First-principles data

C12H10Cl2CuN2O5 (space group #2); HSE; calculated Eg^dir 3.04 eV
SrYb2SbBr3 (space group P4/mmm); HSE; calculated Eg^dir 1.72 eV; bandgap calculated with spin–orbit coupling (SOC) 1.45 eV; calculated smallest direct gap including spin–orbit coupling (SOC) 1.45 eV
AlPSe4 (space group P222); HSE; calculated Eg^dir 2.57 eV; bandgap calculated with spin–orbit coupling (SOC) 2.52 eV
PbCu(HF2)F4 (space group #2); HSE; calculated Eg^dir 2.39 eV; bandgap calculated with spin–orbit coupling (SOC) 2.36 eV; calculated smallest direct gap including spin–orbit coupling (SOC) 2.36 eV
KCoRhF6 (space group #149); HSE; calculated Eg^dir 4.25 eV
KAc2IrO6(O2) (space group #10); HSE; calculated Eg^dir 0.50 eV
Ga5P3Se2S (space group #25); HSE; calculated Eg^dir 2.42 eV; bandgap calculated with spin–orbit coupling (SOC) 2.34 eV
NaTlRuCl6 (space group C2); HSE; calculated Eg^dir 1.64 eV
CaPbZnCl6 (space group #163); r²SCAN+rVV10; calculated Eg^dir 4.21 eV; bandgap calculated with spin–orbit coupling (SOC) 3.45 eV
In2Se3 (space group C2/m); r²SCAN+rVV10; calculated Eg^dir 0.76 eV; vs observed: In2Se3 (phase not stated): smallest direct gap = 1.42 eV (direct)
Ba5Cu2S6 (space group #55); HSE; calculated Eg^dir 1.96 eV; bandgap calculated with spin–orbit coupling (SOC) 1.96 eV
AgCuSe (space group #63); r²SCAN; calculated Eg^dir 0.17 eV
Sr2IrNbO6 (space group #12); GW (G0W0 from r²SCAN); calculated Eg^dir 2.71 eV; QP renormalization factor Z_VBM 0.74; Z factor at the conduction band edge 0.76; bandgap calculated with spin–orbit coupling (SOC) 2.55 eV; calculated smallest direct gap including spin–orbit coupling (SOC) 2.61 eV
Cs2Rb2PuO6 (space group #12); HSE; calculated Eg^dir 2.59 eV; bandgap calculated with spin–orbit coupling (SOC) 2.17 eV; calculated smallest direct gap including spin–orbit coupling (SOC) 2.18 eV
BaAuCmSe3 (space group #63); HSE; calculated Eg^dir 2.18 eV; bandgap calculated with spin–orbit coupling (SOC) 1.94 eV
YBe3P3 (space group #148); r²SCAN; calculated Eg^dir 1.25 eV
Ag2Mg2SeO6 (space group C2/m); r²SCAN; calculated Eg^dir 1.50 eV
K2Li2SrF7 (space group #12); r²SCAN; calculated Eg^dir 0.20 eV
C29H32N4O4 (space group #82); HSE; calculated Eg^dir 4.18 eV; bandgap calculated with spin–orbit coupling (SOC) 4.15 eV
BiAlIrO6 (space group #163); HSE; calculated Eg^dir 0.69 eV
Tl2ThBr6 (space group P21/c); HSE; calculated Eg^dir 4.62 eV; bandgap calculated with spin–orbit coupling (SOC) 4.26 eV; calculated smallest direct gap including spin–orbit coupling (SOC) 4.35 eV
AgBiOF2 (space group #63); HSE; calculated Eg^dir 2.77 eV; bandgap calculated with spin–orbit coupling (SOC) 2.30 eV; calculated smallest direct gap including spin–orbit coupling (SOC) 2.49 eV
In3AsO7 (space group #20); HSE; calculated Eg^dir 2.79 eV; bandgap calculated with spin–orbit coupling (SOC) 2.54 eV
Co(SO4)2 (space group #1); r²SCAN+U; calculated Eg^dir 0.39 eV